Formula, System, Method, Remark, Reaction energy for dissociation at 0 K [eV]
gas-phase dissociation BHMeCl⁻ → BMeCl⁻ + H, -, ωB97M-V//ωB97X-D3(BJ), not checked against measurements; the ion is at best metastable, 3.49
the gas-phase dissociation SbCl3(NH3)⁺ → SbCl3 + NH3⁺, -, ωB97M-V//ωB97X-D3(BJ), not checked against measurements, 1.40
gas-phase dissociation Ir(acac)(cod)⁺ → Ir(acac) + cod⁺, "acac: acetylacetonato, cod: 1,5-cyclooctadiene", ωB97M-V//ωB97X-D3(BJ), not checked against measurements, 6.85
gas-phase dissociation Ni(MeCp)F⁻ → NiF⁻ + MeCp, -, ωB97M-V//ωB97X-D3(BJ), not checked against measurements; the double hybrid and the other functionals disagree; a ground state's spin is unsure; an electronic state is unsure, 3.22
gas-phase dissociation Sb(vinyl)Cl2⁺ → Sb(vinyl)Cl⁺ + Cl, -, ωB97M-V//ωB97X-D3(BJ), not checked against measurements, 1.85
gas-phase dissociation SiCl2(NMe2)⁻ → SiCl(NMe2)⁻ + Cl, -, ωB97M-V//ωB97X-D3(BJ), not checked against measurements, 4.83
the gas-phase dissociation GeMe(OH)2⁻ → Ge(OH)2 + CH3⁻, -, ωB97M-V//ωB97X-D3(BJ), not checked against measurements, 2.76
gas-phase dissociation ZnCl(OAc)⁻ → Zn(OAc)⁻ (rearranged) + Cl, -, ωB97M-V//ωB97X-D3(BJ), not checked against measurements, 3.47
TaF(OH) + F⁺ dissociation channel of isolated TaF2(OH)⁺, -, ωB97M-V//ωB97X-D3(BJ), not checked against measurements; a ground state's spin is unsure, 16.62
the gas-phase dissociation NMe2Pr⁺ → (CH3)2NCH2CH2⁺ (rearranged) + CH3, "parent molecule: N,N-dimethylpropylamine", ωB97M-V//ωB97X-D3(BJ), not checked against measurements, 0.90
loss of neutral Ga from gas-phase Ga(OH2)⁺ to give H2O⁺, -, ωB97M-V//ωB97X-D3(BJ), not checked against measurements, 7.59
the gas-phase dissociation ZrCp(NH2)3⁻ → ZrCp(NH2)2 + NH2⁻, -, ωB97M-V//ωB97X-D3(BJ), not checked against measurements; more diffuse functions might bind the anion more; the ion is at best metastable, 2.93
loss of F⁻ from gaseous GeF2Cl2⁻ to give GeFCl2, -, ωB97M-V//ωB97X-D3(BJ), not checked against measurements, 3.69
gas-phase dissociation CF3CH2OCF2CHF2⁺ → CHF2CF2O + CF3CH2⁺ (rearranged), "parent molecule: 1,1,2,2-tetrafluoroethyl 2,2,2-trifluoroethyl ether", ωB97M-V//ωB97X-D3(BJ), not checked against measurements, 1.72
gas-phase dissociation PH2Me⁺ → PH2 + CH3⁺, -, ωB97M-V//ωB97X-D3(BJ), not checked against measurements, 3.84
removal of one neutral hydrogen atom from C2H4⁺ in vacuum to leave C2H3⁺, parent molecule: ethylene, ωB97M-V//ωB97X-D3(BJ), not checked against measurements, 2.92